Cd<sub>2</sub>SnGeP<sub>4</sub> (#1) by GGA-PBEsol => ΔE vs. I-4 order 47.13 meV per atom
LiCuAlGaSe<sub>4</sub> (#40) by HSE06 (remark: doubtful: it includes the strain energy of another functional's geometry) => ΔE vs. I-4 order 1.887 meV per atom
AgLiIn2Te4 (P1) by HSE06 (remark: doubtful: it includes the strain energy of another functional's geometry) => ΔE vs. I-4 order 39.82 meV per atom
Ag2CuAsSe4 (Fmm2) by LDA (remark: doubtful: it includes the strain energy of another functional's geometry) => ΔE vs. I-4 order 22.65 meV per atom
orthorhombic SSeTe₂Zn₄ (Aem2) by GGA-PBEsol => ΔE vs. I-4 order 0.982 meV per atom
BaAgPO<sub>4</sub> (#113) by B3LYP (remark: doubtful: it includes the strain energy of another functional's geometry) => ΔE vs. I-4 order 62.87 meV per atom
Cu<sub>2</sub>InBSe<sub>4</sub> (#40) by r²SCAN => ΔE vs. I-4 order 39.25 meV per atom
Li<sub>2</sub>TlGaSe<sub>4</sub> (#40) by GGA-PBEsol => ΔE vs. I-4 order 29.07 meV per atom
Ag2CuNTe4 (I-42m) by MACE-MPA-0 (machine-learned potential) => ΔE vs. I-4 order 5.874 meV per atom
MgAg2GeSe4 (Ama2) by sX-LDA (remark: doubtful: it includes the strain energy of another functional's geometry) => ΔE vs. I-4 order 16.57 meV per atom
orthorhombic Li₂ZnGeS₄ (Fmm2) by GGA-PBEsol => ΔE vs. I-4 order 18.14 meV per atom
CuAgGa<sub>2</sub>Se<sub>4</sub> (#1) by r2SCAN0 (remark: doubtful: it includes the strain energy of another functional's geometry) => ΔE vs. I-4 order 69.00 meV per atom
ScAg<sub>2</sub>GaS<sub>4</sub> (#1) by HSE06 (remark: doubtful: it includes the strain energy of another functional's geometry) => ΔE vs. I-4 order 0.470 meV per atom
CuHg<sub>2</sub>GaSe<sub>4</sub> (#40) by mBEEF (remark: doubtful: it includes the strain energy of another functional's geometry) => ΔE vs. I-4 order 9.339 meV per atom
InGa<sub>2</sub>AlSb<sub>4</sub> (#39) by rSCAN (remark: doubtful: it includes the strain energy of another functional's geometry) => ΔE vs. I-4 order 2.039 meV per atom
Li2InBS4 (Fmm2) by SCAN+rVV10 (remark: doubtful: it includes the strain energy of another functional's geometry) => ΔE vs. I-4 order 19.64 meV per atom
Be<sub>2</sub>GeSiAs<sub>4</sub> (#40) by HSE06 => ΔE vs. I-4 order 36.58 meV per atom
Ag<sub>2</sub>CuInS<sub>4</sub> (#42) by PET-OMat-S (machine-learned potential) => ΔE vs. I-4 order -1.697 meV per atom
SnGe<sub>2</sub>C<sub>4</sub>Si (#121) by RPA@r2SCAN => ΔE vs. I-4 order -13.77 meV per atom
Ag<sub>2</sub>GaBSe<sub>4</sub> (#40) by GGA-PBEsol => ΔE vs. I-4 order 64.53 meV per atom
AgCuZnSnTe4 (Ama2) by HSE06 (remark: doubtful: it includes the strain energy of another functional's geometry) => ΔE vs. I-4 order 34.54 meV per atom
BiGa<sub>2</sub>AlN<sub>4</sub> (#42) by r²SCAN => ΔE vs. I-4 order -7.022 meV per atom
BeHgPbSe4 (Aem2) by LDA (remark: doubtful: it includes the strain energy of another functional's geometry) => ΔE vs. I-4 order 29.11 meV per atom
NaAgIn<sub>2</sub>Se<sub>4</sub> (#42) by r2SCANh (remark: doubtful: it includes the strain energy of another functional's geometry) => ΔE vs. I-4 order 17.33 meV per atom